Simulation summary

WMo2Se2Te4 (P3m1), -2% biaxial strain in the (0001) plane by r2SCAN+rVV10+SOC => energy relative to the unstrained cell 11.19 meV/atom, mean in-plane stress, positive in tension -3.762 GPa
SiGe (P-6m2), +1% biaxial strain in the (0001) plane by DFT (LDA) => energy relative to the unstrained cell 2.653 meV/atom, mean in-plane stress, positive in tension 2.034 GPa
SrZrO3 (Pnma), +4.5% shear strain between [010] and [100] by DFT-PBEsol => energy relative to the unstrained cell 7.806 meV/atom, shear stress 4.061 GPa
H6 Na2 Pd1 (Fm-3m, No. 225), +2% uniaxial strain along [001] by optB88-vdW => energy relative to the unstrained cell 0.030 meV/atom, uniaxial stress, positive in tension 0.732 GPa